Calculated properties

amorphous quaternary In-Hf-Zn-O oxide, In:Hf:Zn = 3:1:2 by atom count | r²SCAN (remark: a learned potential made the glass; not checked against measurements) | share of linked metal-oxygen polyhedra that share a corner: 72 % | share of linked metal-oxygen polyhedra that share an edge: 27 % | share of linked metal-oxygen polyhedra that share a face: 1 %